We ran Boltzmann equation in r2SCAN on chernovite (yttrium arsenate) (temperature: 300) and found that its average lattice thermal conductivity at room temperature from the Boltzmann transport equation with r2SCAN is 13.31 W m⁻¹ K⁻¹, its r2SCAN BTE phonon thermal conductivity κ_ph in the direction of poorest heat conduction at room temperature is 11.05 W m⁻¹ K⁻¹, its κ_L,max/κ_L,min at room temperature (r2SCAN, BTE) is 1.61, its mean relative phonon linewidth at room temperature (BTE, r2SCAN) is 1.23 % and its relative coherence contribution to the lattice thermal conductivity at room temperature (BTE, r2SCAN) is 3.32 %.

When MoO(OH) in Pmn2₁ (temperature: 300) is calculated with Boltzmann equation in r2SCAN+U (remark: without scattering by spins), the average lattice thermal conductivity at room temperature from the Boltzmann transport equation with r2SCAN+U is 36.21 W m⁻¹ K⁻¹, the smallest principal value of the r2SCAN+U lattice thermal conductivity tensor at room temperature is 34.2 W m⁻¹ K⁻¹ and the lattice thermal conductivity anisotropy κ_max/κ_min at room temperature (r2SCAN+U, BTE) is 1.12.

When a (101̄0)-oriented surface of Ba₃Pd₂S in P6₃/mmc is calculated with DFT-r2SCAN, the surface energy is 0.48 J/m2.

We ran AMSET (on r2SCAN's bands) on CsRbSn₂O₃ in R3̄m (wavelength: 580, thickness: 600, diameter: 10, bias: 0.5, gap: HSE06, bands: semilocal) and found that its electron mobility in the photodiode is 45.2 cm² V⁻¹ s⁻¹ and its hole mobility in the photodiode is 73.4 cm² V⁻¹ s⁻¹.

When Sc₄C₃ in I4̄3d is calculated with a model fitted to full electron-phonon transport (PBEsol, on bands fitted to HSE06's, with spin-orbit coupling), the maximum p-type power factor is 30 μW/(cm K²).

When Pb₃Bi₂Te₆ in R3̄m is calculated with r2SCAN+rVV10, the static relative permittivity is 103.6.

When Rb₂Sn₂O₃ in I2₁3 (carriers: holes) is calculated with a model fitted to full electron-phonon transport (PBEsol, on bands fitted to HSE06's), the optimal orientation-averaged p-type S²σ from a model fitted to full e-ph matrix elements is 3.2 μW/(cm K²).

When a (100)-oriented surface of rocksalt thorium mononitride in Fm3̄m is calculated with DFT-r2SCAN, the surface energy is 1.25 J/m2.

We ran Boltzmann equation in the hybrid HSE06 on alpha-GeTe in R3m (temperature: 300) and found that its mean phonon thermal conductivity at room temperature from Boltzmann transport with the HSE06 hybrid functional is 4.24 W m⁻¹ K⁻¹, its lattice contribution to the thermal conductivity at room temperature, minimized over direction (Boltzmann equation, HSE06 hybrid functional) is 2.75 W m⁻¹ K⁻¹, its max/min LTC anisotropy at room temperature (DFT-HSE06 + BTE) is 1.81, its HSE06-BTE average phonon linewidth normalized by frequency at room temperature is 1.46 % and its off-diagonal share of the lattice thermal conductivity at room temperature in an HSE06 BTE calculation is 1.13 %. In the lab, it shows a thermal conductivity of 5.9 W/(m K).

When strontium metatantalate (SrTa₂O₆) in P3̄1m is calculated with DFT-HSE06, the formation enthalpy is -3.11 eV per atom.

When KLaCd₂Te₂S₂ in P3̄m1 is calculated with r2SCAN+rVV10, the bulk elastic modulus is 39 GPa.

When a (201)-oriented surface of TlAgTe in Pnma is calculated with r2SCAN+rVV10, the surface energy is 0.41 J/m2.